{"formula": "ZnMg23Sb4As4N8", "sg": "Pmm2, #25", "xc": "HSE06 with spin-orbit coupling where it matters, averaged at 300 K, over all directions", "mean hole mass in HSE06 [mₑ]": 0.29}
{"formula": "ordered Ga0.75Al0.25N", "sg": "Cmcm, #63", "case": "carriers: holes", "xc": "HSE06 with spin-orbit coupling where it matters, averaged at 300 K, over all directions", "mean hole mass in HSE06 [mₑ]": 1.03}
{"formula": "Be4Mg3Te7", "sg": "C2, #5", "xc": "HSE06 with spin-orbit coupling where it matters, averaged at 300 K, over all directions", "mean hole mass in HSE06 [mₑ]": 0.59}
{"formula": "AlBeAgTe3", "sg": "P2_1, #4", "case": "carriers: holes", "xc": "HSE06 with spin-orbit coupling where it matters, averaged at 300 K, over all directions", "mean hole mass in HSE06 [mₑ]": 0.55}